| compound | symmetry | system | theory | work function Φ [eV] | experimental value |
|---|---|---|---|---|---|
| InFe<sub>3</sub>Si<sub>2</sub>(10-10) surface | P6/mmm, hexagonal | - | DFT-r2SCAN | 4.43 | - |
| Ag<sub>4</sub>Pd<sub>6</sub>MgLi<sub>4</sub>Si<sub>16</sub>(110) surface | F-43m, cubic | - | DFT-r2SCAN | 4.38 | - |
| Cr2B | I4/mcm | (332) surface, no spin | DFT-r2SCAN | 4.70 | Cr2B (phase not stated): work function = 2.58 eV (298 K) |
| Y3GeSe2 | Immm | (105) surface | DFT-r2SCAN | 2.91 | - |
| Pt<sub>2</sub>OsSc<sub>8</sub>(20-1) surface | C2/m, monoclinic | - | DFT-r2SCAN | 3.32 | - |
| Al<sub>7</sub>ZnSr<sub>2</sub>(111) surface | P-4m2, tetragonal | - | DFT-r2SCAN | 3.80 | - |
| Ta2W5 | R-3m | (11-20) surface | DFT-r2SCAN | 4.81 | - |
| PbHgNa<sub>2</sub>(011) surface | Cmcm, orthorhombic | - | r2SCAN+rVV10 | 3.18 | - |